Computed values

Compound, Symmetry, Case, Theory, Remark, Result, experiment
rhombohedral As1 B7 N6, No. 160, -, DFT (PBEsol), -, average volume per atom 7.2 A^3/atom, -
rhombohedral Se5 Te2 Zn7, No. 160, -, DFT (r2SCAN), -, a-axis lattice constant 4.101 Å; lattice constant c 70.25 Å; volumetric mass density 5.393 g/cm^3; average nearest-neighbor distance ⟨dNN⟩ 2.475 Å, -
tetragonal Bi4 Hf1 Pt4 Ti2, No. 121, -, DFT (PBEsol), doubtful, static k value 29.5, -
tetragonal Ir1 Ru1 Sc2, No. 123, -, OFR2, -, calculated electronic band gap 0.00 eV, -
NiSi2, Fm-3m, +1.2% biaxial strain in the (111) plane, DFT (PBEsol), -, in-plane ρλ product 12.08 10⁻¹⁶ Ω m²; ρλ figure of merit for c-axis transport 13.89 10⁻¹⁶ Ω m²; E(ε) − E(0) 3.098 meV per atom; average in-plane stress (σxx + σyy)/2 (tensile > 0) 3.161 GPa, -
rhombohedral Mg3 Te7 Zn4, No. 160, -, DFT (r2SCAN), -, mh* (harmonic average over directions) 0.350 m0, -
triclinic Cl1 Lu1 Mo1 O4, No. 2, "(001) biaxial strain, ε = -1%", optPBE-vdW, -, average volume per atom 17.0 A^3/atom, -
orthorhombic Mo1 Ru2 W1, No. 47, -, PET-OMAD-S (machine-learned potential), without LO-TO splitting, highest phonon wavenumber at q = 0 (without LO–TO splitting) 220 cm⁻¹, -
hexagonal Au1 Bi1 Sr1, No. 187, -, DFT (PBEsol), without LO-TO splitting, highest phonon wavenumber at q = 0 (without LO–TO splitting) 134 cm⁻¹, -
monoclinic Cs2 H5 Rb3, No. 12, -, mTASK, doubtful, mh* (harmonic average over directions) 1.827 m0, -
CrPt3, Pm-3m, on the lattice of CrAu3, rVV10, -, net magnetization 0.72 μB per atom, "unstrained CrPt3 (Cu3Au type, Pm-3m): saturation moment per atom = 0.545 μB (0 K, ordered state)"
TaHfSi2P2, P4mm, -, PET-OMAD-S (machine-learned potential), -, average volume per atom 15.5 A^3/atom, -
rhombohedral As4 B5 In2 P3, No. 160, -, PET-OMAD-S (machine-learned potential), -, average volume per atom 15.7 A^3/atom, -
trigonal Ac1 Cu1 O6 Te1, No. 149, applied [11-20]–[0001] shear of +3.6%, hybrid DFT (HSE06), -, net magnetization 0.22 μB per atom, -
hexagonal Ga2 Pd1 Pt1 Ti2, No. 187, under 12 GPa pressure, hybrid DFT (HSE06), without LO-TO splitting, highest phonon wavenumber at q = 0 (without LO–TO splitting) 333 cm⁻¹, -
triclinic O6 Ta1 V1 Zn1, No. 1, -, MACE-MPA-0 (machine-learned potential), -, modulus of rigidity (Hill average) 24.57 GPa; aggregate Young's modulus Y (VRH) 61.56 GPa; max. Γ phonon freq. (computed cell) 961.8 cm⁻¹; Poisson's ratio νH in the Hill approximation 0.253; longitudinal wave velocity of the polycrystalline aggregate 4.014 km/s; polycrystalline transverse sound velocity 2.309 km/s, -